Simulation summary

AsF$_{4}$KO (space group P2$_{1}$/c) by r²SCAN -> vibrational free energy (50 K) 61 meV/atom, vibrational free energy (100 K) 58 meV/atom, vibrational free energy (200 K) 45 meV/atom, vibrational free energy (298 K) 24 meV/atom, vibrational free energy (600 K) -77 meV/atom, vibrational free energy (1000 K) -266 meV/atom
O$_{2}$Y (space group P-1) by r²SCAN -> vibrational free energy (50 K) 61 meV/atom, vibrational free energy (100 K) 59 meV/atom, vibrational free energy (200 K) 49 meV/atom, vibrational free energy (298 K) 32 meV/atom, vibrational free energy (600 K) -61 meV/atom, vibrational free energy (1000 K) -239 meV/atom
CrKO$_{8}$S$_{2}$ (space group P-3) by r2SCAN+U -> vibrational free energy (50 K) 92 meV/atom, vibrational free energy (100 K) 90 meV/atom, vibrational free energy (200 K) 81 meV/atom, vibrational free energy (298 K) 66 meV/atom, vibrational free energy (600 K) -12 meV/atom, vibrational free energy (1000 K) -166 meV/atom
BaLa$_{2}$O$_{5}$Zn (space group I4/mcm) by r²SCAN -> vibrational free energy (50 K) 45 meV/atom, vibrational free energy (100 K) 42 meV/atom, vibrational free energy (200 K) 28 meV/atom, vibrational free energy (298 K) 3 meV/atom, vibrational free energy (600 K) -111 meV/atom, vibrational free energy (1000 K) -320 meV/atom